compound; symmetry; case; theory; result
tetragonal TiAgCuAl; P4mm; neutral point defect Cu_Ti, 32-atom simulation cell; PBEsol; density of states N(E) averaged over approximately E_F ± 0.4 eV 0.590 states/eV per atom
hexagonal La4Zn3Si5; P-6m2; -; MS0; density of states N(E) averaged over approximately E_F ± 0.4 eV 0.428 states/eV per atom
hexagonal Ru5Pt (11-20); P-6m2; slab thickness = 5.4 Å; PBEsol; calculated band gap 0.00 eV
monoclinic Sn3O4; P21/c; -; HSE06+D3; "lattice parameter along the a axis 8.147 Å; unit-cell edge length b 4.853 Å; c-axis lattice parameter 5.764 Å; β (conventional cell) 94.48 degrees"
LiNbO2; R3m; Mo substituting for Nb, 1 in 13; HSE06; "calculated width of the largest electronic gap close to E_F 1.610 eV; calculated HOMO-LUMO energy gap ΔE_HL 0.593 eV; net magnetic moment of the simulation cell (spin only) 1 Bohr magnetons; max. atomic spin moment m_s 0.424 Bohr magnetons"
rhombohedral PdNiF6 (11-20); R-3; slab thickness = 12.3 Å; HSE06; calculated band gap 2.66 eV
trigonal Sr6AgCu; P-31c; point defect Pd_Ag, 1 out of 4; SOGGA; density of states N(E) averaged over approximately E_F ± 0.4 eV 0.909 states/eV per atom
orthorhombic Ta3NbPt8; Immm; -; PBEsol; incompressibility 274 GPa